Computed values

Task: estimate the transition-state theory on HSE06-D3(BJ)//r2SCAN+rVV10 result for the reaction C3H9OSi* + H* → C3H10OSi at a full inhibitor layer of (dimethylamino)trimethylsilane (bound by SiMe3(NMe2) + H* → SiC3H9* + C2H7N; 3.4 per nm²) on amorphous InGaZnO4 with 6.9 OH per nm² (1.16 nm² cell) (remark: r2SCAN+rVV10 missed its lab check on layers' densities and losses; one patch of a glass that a learned potential made; the slab has a lower form).
Answer: Arrhenius activation energy of desorption of the gaseous product (250 °C) 1.38 eV and log10 of the rate constant of desorption of the gaseous product in s⁻¹ (250 °C) 4.7

Q: What does transition-state theory on rev-vdW-DF2//r2SCAN+rVV10 give for the reaction O-H* + Zr(NMe2)4 → O-Zr(NMe2)3* + HNMe2 (Zr(NMe2)4 = tetrakis(dimethylamido)zirconium) at a full inhibitor layer of (dimethylamino)trimethylsilane (bound by SiMe3(NMe2) + H* → SiC3H9* + C2H7N; 2.8 per nm²), less one molecule per cell, on a-SiO2 with an OH site density of 4.1 sites/nm² (surface cell area 1.45 nm², p = 10 Pa) (remark: not checked against measurements; one patch of a glass that a learned potential made; the slab has a lower form; with estimated vibrations)?
A: The Arrhenius activation energy of desorption of the gaseous product (250 °C) is 0.63 eV and the log10 of the rate constant of desorption of the gaseous product in s⁻¹ (250 °C) is 11.3.

Task: estimate the transition-state theory on ωB97M-V//r2SCAN+rVV10 result for the reaction O-H* + Hf(MeCp)2Me2 → O-Hf(MeCp)2Me* + CH4 (Hf(MeCp)2Me2 = dimethylbis(methylcyclopentadienyl)hafnium) on β-Si3N4(0001) with 6.0 OH and 6.0 NH per nm² (1.50 nm² cell, gas at 10 Pa) (remark: not checked against measurements; the slab has a lower form).
Answer: Arrhenius activation energy of desorption of the gaseous product (250 °C) 0.07 eV and log10 of the rate constant of desorption of the gaseous product in s⁻¹ (250 °C) 12.1

Task: estimate the transition-state theory on optB88-vdW//r2SCAN+rVV10 result for the reaction [C2F3O2]* + Ru(tmm)(CO)3 → [C2F3O2]Ru(tmm)(CO)2* + CO (Ru(tmm)(CO)3 = tricarbonyl(trimethylenemethane)ruthenium) at a full inhibitor layer of CF3COOH (bound by CF3COOH → C2O2F3* + ½ H2; 6.3 per nm²) on bare Ru(0001) slab (surface cell area 1.57 nm², p = 10 Pa) (remark: not checked against measurements; with estimated vibrations).
Answer: Arrhenius activation energy of desorption of the gaseous product (250 °C) 0.22 eV and log10 of the rate constant of desorption of the gaseous product in s⁻¹ (250 °C) 12.5

Task: estimate the transition-state theory on HSE06-D3(BJ)//r2SCAN+rVV10 result for the reaction C4H9O2* + H2O → C4H10O2 + OH* at a full inhibitor layer of butanal (bound by butanal + H* → C4H9O*; 3.0 per nm²) on monoclinic ZrO2(-111), hydroxylated (4.5 bridging OH per nm²) (surface cell area 1.33 nm², p = 10 Pa) (remark: r2SCAN+rVV10 missed its lab check on layers' densities and losses).
Answer: Arrhenius activation energy of desorption of the gaseous product (250 °C) 1.45 eV and log10 of the rate constant of desorption of the gaseous product in s⁻¹ (250 °C) 4.9

Q: What does transition-state theory on optB88-vdW//r2SCAN+rVV10 give for the reaction Ru(tmm)(CO)3 → Ru(tmm)(CO)2* + CO (Ru(tmm)(CO)3 = tricarbonyl(trimethylenemethane)ruthenium) at a full inhibitor layer of acetic acid (bound by AcOH + OH* → C2H3O2* + H2O; 3.4 per nm²) on amorphous WO3, OH coverage 4.1 nm⁻² (native WOx model) (surface cell area 1.46 nm², p = 10 Pa) (remark: not checked against measurements; one patch of a glass that a learned potential made; with estimated vibrations)?
A: The Arrhenius activation energy of desorption of the gaseous product (250 °C) is 0.37 eV and the log10 of the rate constant of desorption of the gaseous product in s⁻¹ (250 °C) is 10.5.

Task: estimate the transition-state theory on r2SCAN+rVV10 result for the reaction O-H* + Hf(NEtMe)4 → O-Hf(NEtMe)3* + HNEtMe (Hf(NEtMe)4 = tetrakis(ethylmethylamido)hafnium) at a full inhibitor layer of aniline (bound by aniline + OH* → C6H6N* + H2O; 4.2 per nm²) on a-HfO2 with an OH site density of 6.7 sites/nm² (surface cell area 1.19 nm², p = 10 Pa) (remark: not checked against measurements; a surface atom is drawn up, over an unknown barrier; one patch of a glass that a learned potential made; with estimated vibrations).
Answer: Arrhenius activation energy of desorption of the gaseous product (250 °C) 0.45 eV, log10 of the prefactor of desorption of the gaseous product in s⁻¹ (250 °C) 16.5 and log10 of the rate constant of desorption of the gaseous product in s⁻¹ (250 °C) 12.2

Task: estimate the transition-state theory on r2SCAN+rVV10 result for the reaction CH3S* + H* → MeSH at a full inhibitor layer of methanethiol (bound by MeSH + OH* → CH3S* + H2O; 4.5 per nm²) on a-Al2O3 with an OH site density of 7.2 sites/nm² (supercell area of 1.11 nm²) (remark: this method missed its lab check on layers' densities and losses; one patch of a glass that a learned potential made; the slab has a lower form; with estimated vibrations).
Answer: Arrhenius activation energy of desorption of the gaseous product (250 °C) 0.97 eV, log10 of the prefactor of desorption of the gaseous product in s⁻¹ (250 °C) 17.0 and log10 of the rate constant of desorption of the gaseous product in s⁻¹ (250 °C) 7.6

Q: What does transition-state theory on ωB97M-V//r2SCAN+rVV10 give for the reaction Ru(tmm)(CO)3 → Ru(tmm)(CO)2* + CO (Ru(tmm)(CO)3 = tricarbonyl(trimethylenemethane)ruthenium) at a full inhibitor layer of trimethoxy(propyl)silane (bound by Si(nPr)(OMe)3 + H* → SiC5H13O2* + CH4O; 1.6 per nm²) on a-Ta2O5 with an OH site density of 4.7 sites/nm² (surface cell area 1.27 nm², p = 10 Pa) (remark: not checked against measurements; one patch of a glass that a learned potential made; the slab has a lower form; with estimated vibrations)?
A: The Arrhenius activation energy of desorption of the gaseous product (250 °C) is 0.24 eV and the log10 of the rate constant of desorption of the gaseous product in s⁻¹ (250 °C) is 12.1.

Q: What does transition-state theory on optB88-vdW//r2SCAN+rVV10 give for the reaction N-H* + Hf(MeCp)2Me(OMe) → N-Hf(MeCp)2(OMe)* + CH4 (Hf(MeCp)2Me(OMe) = methoxo(methyl)bis(methylcyclopentadienyl)hafnium) on AlN(0001) with 3/4 ML NH2 and 1/4 ML NH3 on the top-layer Al atoms (surface cell area 1.00 nm², p = 10 Pa) (remark: not checked against measurements; the polar slab has an unscreened field)?
A: The Arrhenius activation energy of desorption of the gaseous product (250 °C) is 0.22 eV and the log10 of the rate constant of desorption of the gaseous product in s⁻¹ (250 °C) is 11.2.

Task: estimate the transition-state theory on optB88-vdW//r2SCAN+rVV10 result for the reaction C4H9* + H2 → C4H10 + H* at a full inhibitor layer of butanethiol (bound by BuSH → C4H9* + S* + ½ H2; 2.7 per nm²) on bare W(110) slab (surface cell area 1.48 nm², p = 10 Pa) (remark: r2SCAN+rVV10 missed its lab check on layers' densities and losses).
Answer: Arrhenius activation energy of desorption of the gaseous product (250 °C) 0.54 eV and log10 of the rate constant of desorption of the gaseous product in s⁻¹ (250 °C) 10.4

Q: What does transition-state theory on optB88-vdW//r2SCAN+rVV10 give for the reaction Ru(tmm)(CO)3 → Ru(tmm)(CO)2* + CO (Ru(tmm)(CO)3 = tricarbonyl(trimethylenemethane)ruthenium) at a full inhibitor layer of (dimethylamino)trimethylsilane (bound by SiMe3(NMe2) + H* → SiC3H9* + C2H7N; 2.5 per nm²) on amorphous Si2N2O surface model with NH2, OH and NH groups at respective areal densities of 1.7, 3.4 and 3.4 nm⁻² (surface cell area 1.18 nm², p = 10 Pa) (remark: not checked against measurements; a spectator ligand has slipped on or left its metal; its edge-sharing tetrahedra may be unusually reactive; one patch of a glass that a learned potential made; the slab has a lower form; with estimated vibrations)?
A: The Arrhenius activation energy of desorption of the gaseous product (250 °C) is 0.14 eV and the log10 of the rate constant of desorption of the gaseous product in s⁻¹ (250 °C) is 12.0.